Calculations on the reaction In-O + HCl → In-Cl + H-O of one molecule with one In-O bond in amorphous InGaZnO4 (lowest found in a search over such bonds) with r2SCAN+rVV10 (remark: this method missed its lab check on reaction energies; a learned potential made the glass; the search is unsure in glasses with a metal; includes a lasting rearrangement of the glass) yield a ΔE_rxn (vs. free molecule + empty glass, negative = favourable) of -0.63 eV. With HSE06, we obtain for a Cu_i center in α-Al2O3 (total magnetization (μB): 1 for q = 0, 0 for q = -1, metastable minimum for q = -1) (remark: one charge is never the lowest (negative U); such barriers missed their lab check, and real ones can be far lower) a classical electron-capture energy barrier from the crossing of the configuration-coordinate curves, initial charge 0 of 0.08 eV and a Marcus-theory energy barrier to electron capture, initial charge 0 of 0.07 eV. Calculations on the reaction Ru(acac)3* → Ru(CH3C(O)CHC(CH2)O)(acac)2* + H* on Ru(10-15) precovered with 5.9 O per nm² (1.69 nm² cell, acac: acetylacetonate) with optB88-vdW//rev-vdW-DF2 (remark: the same calculation in rev-vdW-DF2 missed its lab check on clean surfaces' barriers; the layer rearranges into a higher form than its reference, and a lower one may exist; the search may have missed a lower arrangement of the layer) yield a forward activation barrier from the adsorbed reactant of 0.62 eV, an E_a,app (from the gas-phase reactant) of -2.83 eV and a transition-state energy relative to that on the clean surface, both referenced to the gas phase of 2.24 eV. Calculations on a Sc_Ga-F_N pair in α-GaN (most stable geometry for each charge state) with r²SCAN (remark: not checked against measurements) yield a lowest of the three principal elastic dipole components, charge +2, Fermi level pinned to the VBM (positive = lattice dilation) of 7.3 eV, a second-largest principal value of the elastic dipole tensor P_ij at q = +2 with the Fermi level at the valence band edge (positive sign for expansion) of 16.7 eV and a largest eigenvalue of the defect force-dipole tensor at charge +2, with the Fermi level at the valence band edge (positive when the defect expands the lattice) of 17.4 eV. Calculations on a single Cu adatom on Mo(211) with transition-state theory on r2SCAN+rVV10 (remark: this method missed its lab check on barriers; the slab's magnetism may be an artefact) yield a per-path rate constant for hopping in the direction with the second-lowest barrier at 25 °C of 2.5e-07 s⁻¹, a per-path rate constant for hopping in the direction with the second-lowest barrier at 100 °C of 0.0017 s⁻¹, a per-path rate constant for hopping in the direction with the second-lowest barrier at 250 °C of 39 s⁻¹ and a per-path rate constant for hopping in the direction with the second-lowest barrier at 400 °C of 10000 s⁻¹. Calculations on the gas-phase dissociative ionization e⁻ + BMe2(NiPr2) → BMe2⁺ + NiPr2 + 2 e⁻ with B2GP-PLYP-D3(BJ)//ωB97X-D3(BJ) (remark: not checked against measurements) yield a 0 K thermochemical limit for the reaction of 11.05 eV. With r2SCAN on r2SCAN+rVV10 geometries, we obtain for intact adsorbed WF6 on F-covered AlN(0001) (3 F per 4 topmost Al) (surface concentration Γ = 1.00 nm⁻²) (remark: the slab has an unscreened polarization field; a bond of the surface opens) a vacuum-level shift upon adsorption (vs. the adsorbate-free surface) of 0.20 eV. With r²SCAN, we obtain for an O atom (bonded to 2 In and 2 Zn; 3.81 Å from the defect) (the lower in coupling of 2 such) at interstitial H (charge -1; as a hydroxyl; nearest metals In at 2.6 Å, In at 2.7 Å, In at 3.2 Å, In at 3.2 Å and In at 3.4 Å) in a-InZnO (In:Zn = 1:1) (remark: such values missed their lab check; a learned potential made the glass; it may ionize in a larger cell; metals trap two of the electrons, and in HSE06 such forms are almost never as stable as charge +1) a nuclear quadrupole coupling constant C_Q of ¹⁷O of -3.30 MHz and an electric-field-gradient (EFG) asymmetry η of 0.41. Calculations on bond cleavage in CH3CH(CH3)OH* yielding CH3CH(CH2)OH* and H* on the (111) facet of Ir after preadsorption of 1.9 C5H4Et per nm² (1.61 nm² surface supercell) with optB88-vdW//rev-vdW-DF2 (remark: the same calculation in rev-vdW-DF2 missed its lab check on clean surfaces' barriers; any barrier to entering the layer is left out) yield an E_a,app (from the gas-phase reactant) of 0.12 eV. With harmonic transition-state theory on optB88-vdW//rev-vdW-DF2, we obtain for the reaction Hf(NH2)CpCl2* + H* → Hf(NH2)CpCl* + HCl* on Hf/N-terminated HfN(100) (remark: the same calculation in rev-vdW-DF2 missed its lab check on barriers; freeing the products takes more than this barrier; only an estimate, as no saddle converged; a reactant or product has no intact minimum) a log₁₀(k_1/s⁻¹), forward step, per site with θ = 1 for each adsorbed reactant, T = 200 °C of -10.4, a log₁₀(k_1/s⁻¹), forward step, per site with θ = 1 for each adsorbed reactant, T = 300 °C of -6.2 and a log₁₀(k_1/s⁻¹), forward step, per site with θ = 1 for each adsorbed reactant, T = 400 °C of -3.2. With RPBE//r2SCAN+rVV10, we obtain for the reaction Al-O-H* + AlMe3 → Al-O-AlMe2* + CH4 (next cycle's ligand exchange; following O-H* + AlMe3 → O-AlMe2* + CH4 and then O-AlMe2* + H2O → O-AlMe(OH)* + CH4 and then O-AlMe(OH)* + H2O → O-Al(OH)2* + CH4; the grafted Al is bonded to one O and one OH of the surface) on SiO2(101) (α-cristobalite, 4.9 single silanols/nm²) (1.63 nm² surface cell) (remark: r2SCAN+rVV10 missed its lab check on barriers; a barrierless path may exist; the reference surface relaxed to a lower form; the starting fragment isn't quite the equation's) a reaction barrier with respect to the adsorbed initial state of 0.20 eV, a barrier height measured from the separated reactants of -0.51 eV and a reverse barrier from the adsorbed products of 0.67 eV. Calculations on Y substituting for B at the (111) coherent twin boundary in BAs in No. 216 (ortho-twin, in the 0 charge state) with r2SCAN (VASP) yield a Bader charge of Y at the site nearest the fault plane of 1.6 e, a minimum Y–As separation for the site nearest the fault plane of 2.496 Å, a distance of the Y atom from its nominal position when occupying the site nearest the fault plane of 1.09 Å, a QTAIM charge of Y at a site remote from the fault of 1.6 e, a shortest Y–As bond length far from the fault of 2.500 Å and a distance of the Y atom from its ideal site in the bulk-like region far from the fault of 1.02 Å. With transition-state theory on HSE06-D3(BJ)//r2SCAN+rVV10, we obtain for the reaction PH2C(CH3)3(g) → PHC(CH3)3* + H* (dissociative adsorption) at facing atoms of two dimer rows (bare Si and bare Si) on clean Si(001)-2x1 (surface cell area 2.36 nm²) (remark: r2SCAN+rVV10 missed its lab check on barriers; a state with two lone dangling bonds may have a lower, spin-polarized form) a base-10 logarithm of the rate constant (s⁻¹) at 400 °C, with the adsorbed state as the initial state of 8.4, a base-10 logarithm of the rate constant (s⁻¹) at 600 °C, with the adsorbed state as the initial state of 9.5, a base-10 logarithm of the rate constant (s⁻¹) at 800 °C, with the adsorbed state as the initial state of 10.2 and a base-10 logarithm of the rate constant (s⁻¹) at 1000 °C, with the adsorbed state as the initial state of 10.7. Calculations on a Co_B center in BN in No. 216 (net magnetization 2 μB (q = 0), 3 μB (q = -1)) with HSE06 (remark: such values missed their lab check) yield a Franck–Condon shift d_FC in charge state 0, from the geometry of charge state -1 of 0.51 eV, a Huang–Rhys factor on the q = 0 potential energy surface, starting from the q = -1 structure of 5.3, an effective phonon energy ħΩ in charge state 0, along the 0/-1 configuration coordinate of 82 meV, a Franck–Condon shift d_FC in charge state -1, from the geometry of charge state 0 of 0.55 eV, a Huang–Rhys factor on the q = -1 potential energy surface, starting from the q = 0 structure of 5.6 and an effective phonon energy ħΩ in charge state -1, along the 0/-1 configuration coordinate of 86 meV. With r2SCAN on r2SCAN+rVV10 geometries, we obtain for reacted SiCl2 (split into Si (on Si and Ti) and 2 × Cl (on Ti)) on bare C54-TiSi2(001) (coverage 0.64 per nm²) (remark: the thin slab distorts; the surface is metastable, as it has a lower form; other products may be lower) a work function after adsorption of 4.65 eV. With rev-vdW-DF2, we obtain for an ordered monolayer of the sulfonic acid C6H6O3S (R-SO3H → RSO3* + H*, R = phenyl, H* on a surface anion) on adsorbate-free hexagonal-phase La2O3(0001) (coverage 2.99 molecules nm⁻², 2 per surface cell) (remark: this kind of calculation missed its lab check; includes a rearrangement of the surface) a monolayer thickness d between the uppermost atoms of the uncoated substrate and of the molecules, neglecting H of 6.7 Å.